PBE run on Ba2Y2S5 (C2/m) finished: volume = 29.5 Å³/atom
r2SCAN+rVV10 run on BiIrTe (P213) finished: formation energy = -0.30 eV/atom
r2SCAN run on BaTh2S4 (I-42d, #122) finished: formation energy = -2.13 eV/atom
r2SCAN+rVV10 run on Cs3PaS4 (Pnma, #62) finished: formation energy = -1.56 eV/atom
r2SCAN+U run on BaMnTc2O6 (Pmc21, #26) finished: magnetic moment = 0.00 μB/atom
HSEsol run on CuBS2 (Pna21, #33) finished: formation energy = -0.51 eV/atom
PBE run on Li7Sc2Zn3 (P4/mmm, #123) finished: formation energy = -0.15 eV/atom
HSE06 run on Rb2TiVF6 (C2/m, #12) finished: calculated band gap = 2.10 eV
r2SCAN run on LuAlSi (Cmcm, #63) finished: magnetic moment = 0.00 μB/atom
r2SCAN+rVV10 run on TlHgF2 (P-1) finished: magnetic moment = 0.00 μB/atom
r2SCAN run on LiNi2NbO6 (R3, #146) finished: largest atomic moment = 1.46 μB, magnetisation = 0.24 T, lead of parallel spins over the best other order = 6 meV per magnetic atom
r2SCAN+U run on BiMnO(BO3) (Pnma, #62) finished: largest atomic moment = 4.16 μB, magnetisation = 0.00 T, lead of parallel spins over the best other order = -21.5 meV per magnetic atom